DFT results

rev-vdW-DF2 predicts that InB3N2P2 (space group Pmm2) (-3% biaxial strain in the (010) plane) has a volume per atom of 13.3 A^3/atom.
PET-OMat-S (machine-learned potential) predicts that monoclinic Mn5Fe (space group Cm) (under biaxial strain of -1.6% in the (100) plane) has a strain energy E_s of 6.914 meV/atom and a mean in-plane stress σ_∥ (positive = tensile) of -6.674 GPa.
DFT-PBEsol predicts that Ge2C3 (space group C2/m) has a lowest photon energy hν with α ≥ 10 μm⁻¹ of 2.182 eV, an optical reflectance for 589 nm light of 35.36 %, an index of refraction at 589 nm of 3.884, an imaginary part of the refractive index at 589 nm of 0.424, an index of refraction at 193 nm of 2.622 and an imaginary part of the refractive index at 193 nm of 2.676.
hybrid DFT (HSE06) predicts that TaSnSe2 (space group P63/mmc) has an electronic DOS in a window of about ±0.2 eV centered on the Fermi energy of 0.315 states/eV per atom, an arithmetic mean of the Voigt and Reuss shear moduli of 28.38 GPa, a polycrystalline Young's modulus (Hill) of 74.70 GPa, an elastic stiffness coefficient c11 of 141.6 GPa, an elastic stiffness coefficient c12 of 42.24 GPa and an elastic stiffness coefficient c13 of 18.67 GPa.
HSE12s gives GdC2 (space group C2/c) a computed band gap of 0.00 eV.
BLYP gives trigonal In2O (space group P-3m1) (remark: doubtful: it relaxed to a cell whose proportions differ from the given one's by over 8%) a formation energy per atom of -0.79 eV/atom.
MACE-MPA-0 (machine-learned potential) predicts that In2SiO5 (space group Pnma) has a volume per atom of 13.9 A^3/atom.
hybrid DFT (HSE06) gives Fe2Pd3Ni3 (space group Pmmm) (-3% biaxial strain in the (001) plane) a magnetic moment per atom of 1.29 μB/atom.
DFT (LDA) gives rhombohedral Ti3Ag3Pt2 (space group R-3m) (remark: doubtful: it includes the strain energy of another functional's geometry) a formation energy per atom of -0.20 eV/atom.
WC gives BiInS3 (space group R3m) (remark: doubtful: it includes the strain energy of another functional's geometry) a formation energy per atom of -0.46 eV/atom.
DFT (r2SCAN) predicts that K3In2Br5 (space group I4/mmm) (-1.2% biaxial strain in the (100) plane) has a cell parameter along the c axis of 32.68 Å, a mass per unit volume of 3.471 g/cm^3, an average nearest-neighbor distance of 3.261 Å, a shortest center-to-vertex distance in the In coordination polyhedron of 3.266 Å, a maximum distance from In to its first-shell neighbors of 3.306 Å and a strain component in the direction normal to (100) of 1.130 %.
v2-sregTM predicts that tetragonal Fe2Ru9Cu (space group P4/mmm) (under biaxial strain of -1.5% in the (001) plane) has a magnetic moment per atom of 0.10 μB/atom.